DFT results

formula; case; theory; remark; isotropic hyperfine coupling constant A_iso of the 14N nucleus with the most spin density, charge state 0 [MHz]
an O vacancy with added N near the interface of amorphous HfO2 on amorphous Al2O3; 0.1 Å into the amorphous Al2O3 from interface 1; DFT-HSE06; "one site in one model; this method missed its lab check"; 21.0
N on O's site near the interface of amorphous HfO2 on amorphous InGaZn4O7; 2.8 Å into the amorphous HfO2 from interface 2, at a site bonded to 3 Hf + 1 Zn; DFT-HSE06; "one site in one model; this method missed its lab check"; 38.6